DFT results

[RPBE//rev-vdW-DF2] adsorbed SiH3N(CH3)2 on the silicon-terminated (111) surface of NiSi2 already bearing 5.2 CH2CHCH2 per square nanometer, surface cell area 1.15 nm² (remark: the same calculation in rev-vdW-DF2 missed its lab check on clean surfaces; the surface itself rearranges; the layer has a lower arrangement that the search missed; the search may have missed a lower arrangement of the layer): E_ads (negative if bound) = 0.23 eV
[RPBE//rev-vdW-DF2] CH3 on Ir(111) with 2.5 Me-amd nm⁻² preadsorbed, 1.61 nm² cell, Me-amd: N,N'-dimethylacetamidinate (remark: the same calculation in rev-vdW-DF2 missed its lab check on clean surfaces): E_ads (negative if bound) = -1.43 eV
[rev-vdW-DF2] Nb(CH3)3Cl2 adsorbed on Si-terminated NbSi2(10-12) precovered with 16.9 Nb per nm², 1.53 nm² cell (remark: this method missed its lab check on clean surfaces; the surface itself rearranges; the layer rearranges into a lower form than its reference; an adsorbed state may be short-lived; it may split as it lands; the layer is metastable): E_ads (negative if bound) = -4.94 eV, change in E_ads with respect to the pristine surface (positive = less strongly bound) = -3.22 eV
[RPBE//rev-vdW-DF2] SiCl4 adsorbed on Si-terminated TaSi2(10-12) precovered with 3.9 N(CH3)2 per nm², 1.53 nm² cell (remark: the same calculation in rev-vdW-DF2 missed its lab check on clean surfaces): E_ads (negative if bound) = 0.33 eV, change in E_ads with respect to the pristine surface (positive = less strongly bound) = 0.11 eV
[rev-vdW-DF2] SiH4 adsorbed on (110)-oriented molybdenum after prior adsorption of 2.3 C₅H₅ groups per nm², surface cell area 1.75 nm² (remark: this method missed its lab check on clean surfaces; an adsorbed state may be short-lived; it may split as it lands): E_ads (negative if bound) = -2.50 eV
[ωB97M-V//r2SCAN+rVV10] EtOH adsorbed on bare diamond(100), with symmetric dimers (2×1), coverage 0.99 × 10¹⁴ cm⁻², molecular state (remark: the same calculation in r2SCAN+rVV10 missed its lab check; at best metastable, as a reacted form is lower in r2SCAN+rVV10): adsorption energy E_ads (negative = exothermic) = -0.41 eV
[RPBE//rev-vdW-DF2] Co(acac)2 adsorbed on Co/Si-terminated CoSi(100) precovered with 20.5 Co per nm², 1.56 nm² cell, acac: acetylacetonate (remark: the same calculation in rev-vdW-DF2 missed its lab check on clean surfaces; may include the slab's own magnetism): E_ads (negative if bound) = -0.17 eV, change in E_ads with respect to the pristine surface (positive = less strongly bound) = 0.06 eV
[r2SCAN+rVV10] RuCp2 adsorbed on Si(111), with one OH on each top Si atom, coverage 0.87 per nm², intact (remark: not checked against measurements; an idealized termination): adsorption energy E_ads (negative = exothermic) = -0.62 eV
[RPBE-D3//r2SCAN+rVV10] Zr(NMe2)4 adsorbed on fluorinated anatase TiO2(101), with 5.2 terminal F and 5.2 bridging F per nm², coverage 0.86 per nm², intact (remark: not checked against measurements; its spin isn't that in which it was relaxed; the gap nearly closes, so it's sensitive to the cell and method; at best metastable, as a reacted form is lower in r2SCAN+rVV10): adsorption energy E_ads (negative = exothermic) = -1.85 eV
[r2SCAN+rVV10] ZrCl4 adsorbed on bare tetragonal SrTiO3(001), SrO-ended, coverage 0.83 per nm², intact (remark: not checked against measurements; the real surface's reconstruction is left out; a bond of the surface opens): adsorption energy E_ads (negative = exothermic) = -4.58 eV
[r2SCAN+rVV10//rev-vdW-DF2] HiPr-amd adsorbed on Al/Cu-terminated η2-CuAl(001) (axes b < c < a), HiPr-amd: N,N'-diisopropylacetamidine (remark: the same calculation in rev-vdW-DF2 missed its lab check): E_ads (negative if bound) = -2.04 eV, E_f [CH4(g)/NH3(g)/H2(g) reference] = 5.56 eV
[RPBE//rev-vdW-DF2] H2 adsorbed on Si-terminated PtSi(011) (axes b < a < c) precovered with 6.3 Cl per nm², 1.58 nm² cell (remark: the same calculation in rev-vdW-DF2 missed its lab check on clean surfaces): E_ads (negative if bound) = 0.00 eV
[rev-vdW-DF2] acetic acid adsorbed on bare Nb(110), coverage 0.81 per nm², intact (remark: the same calculation in r2SCAN+rVV10 missed its lab check; at best metastable, as a reacted form is lower in r2SCAN+rVV10): adsorption energy E_ads (negative = exothermic) = -2.08 eV
[HSE06-D3//r2SCAN+rVV10] CO adsorbed on GaN(0001), with three F for every four top Ga atoms, coverage 0.95 per nm², intact (remark: not checked against measurements; the slab has an unscreened polarization field): adsorption energy E_ads (negative = exothermic) = -0.93 eV
[HSE06-D3//r2SCAN+rVV10] Ru(EtCp)2 adsorbed on amorphous HfO2 with 6.7 F per nm², coverage 0.84 × 10¹⁴ cm⁻², molecular state (remark: not checked against measurements; one small patch, and a learned potential made the glass; the surface is metastable, as it has a lower form): adsorption energy E_ads (negative = exothermic) = -1.60 eV
[r2SCAN+rVV10] HCOOH adsorbed on fluorinated bixbyite In2O3(111), with 3.4 bridging F per nm², coverage 0.56 per nm², intact (remark: not checked against measurements; at best metastable, as a reacted form is lower in r2SCAN+rVV10; a bond of the surface opens): adsorption energy E_ads (negative = exothermic) = -1.36 eV